crystal & system & method & remark & In-Br distance at the transition state (a bond that the reaction forms) [Å] & O-H distance at the transition state (a bond that the reaction forms) [Å] & Br-H distance at the transition state (a bond that the reaction breaks) [Å] & O-In distance at the transition state (a bond that the reaction breaks) [Å] & O-Ga distance at the transition state (a bond that the reaction breaks) [Å] & lower bound on the transition state's imaginary frequency [cm-1] \\
\hline
pristine amorphous InGaZnO4 surface & etch step *In + *OH + HBr(g) → *In-Br + H2O(g) (HBr turning OH into H2O, with its Br going to In; once the site has reacted with 1 HBr), simulation cell with a 1.16 nm² cross-section parallel to the surface & r²SCAN+rVV10 & one patch of a glass that a learned potential made; the reference surface relaxed to a lower form & 2.83 & 1.47 & 1.54 & 2.22 & 1.92 & 256 \\